Calculations on a Ga atom (bonded to 4 O at 1.80 to 1.87 Å) in amorphous InGaZnO₄ (defect-free quenched configuration #3) with HSE06 on r²SCAN geometries (remark: such values missed their lab check; a learned potential made the glass) yield a quadrupole coupling C_Q of ⁷¹Ga of 17.1 MHz.